DFT results

## orthorhombic KV(HPO3)2 [Cmc2_1, orthorhombic], neutral vacancy on the vanadium sublattice, V-rich conditions
r²SCAN+U results
change of net moment: -5 μB